{"compound": "Ta3Nb", "space_group": "Fm-3m", "method": "SevenNet-l3i5 (machine-learned potential)", "shear modulus (VRH average) [GPa]": 16.58, "Hill Young's modulus E_H [GPa]": 48.33, "single-crystal elastic constant C11 [GPa]": 231.4, "single-crystal elastic constant C12 [GPa]": 170.5, "single-crystal elastic constant C44 [GPa]": 10.76, "Poisson's ratio (Hill)": 0.458}
{"compound": "Y2PF3", "space_group": "Cmmm", "method": "PET-MAD-S 1.6 (machine-learned potential)", "shear modulus (VRH average) [GPa]": 27.05, "Hill Young's modulus E_H [GPa]": 71.09, "Poisson's ratio (Hill)": 0.314, "longitudinal sound velocity v_l (polycrystalline) [km s⁻¹]": 5.707, "shear sound speed (polycrystalline) [km s⁻¹]": 2.972, "θ_D from the mean sound velocity [K]": 343.1}
{"compound": "CaHfAg2Sn4", "space_group": "P4/mmm", "method": "PET-OMat-S (machine-learned potential)", "shear modulus (VRH average) [GPa]": 19.94, "Hill Young's modulus E_H [GPa]": 53.57, "single-crystal elastic constant C11 [GPa]": 80.23, "single-crystal elastic constant C12 [GPa]": 55.62, "single-crystal elastic constant C13 [GPa]": 39.84, "single-crystal elastic constant C33 [GPa]": 83.26}
{"compound": "Pb3Si4Ge7", "space_group": "Cm", "method": "PET-OMat-S (machine-learned potential)", "shear modulus (VRH average) [GPa]": 29.43, "Hill Young's modulus E_H [GPa]": 73.92}